DFT results

Q: What does HSE06 hybrid DFT give for HfRh2Zn (space group Fm-3m, no. 225)?
A: The lowest optical phonon at the zone centre (negative if imaginary) is 168.1 cm⁻¹.

Q: What does rVV10 give for 1T-TiSe2 (space group P-3m1, no. 164) (+3.6% [11-20] uniaxial strain)?
A: The lowest optical phonon at the zone centre (negative if imaginary) is 106.2 cm⁻¹.

Task: estimate the HSE06 hybrid DFT result for RhGaS (space group Pmn21, no. 31).
Answer: lowest optical phonon at the zone centre (negative if imaginary) 86.32 cm⁻¹

Task: estimate the HSE06 hybrid DFT result for Tl2AgIrCl6 (space group P-3m1, no. 164).
Answer: lowest optical phonon at the zone centre (negative if imaginary) 19.47 cm⁻¹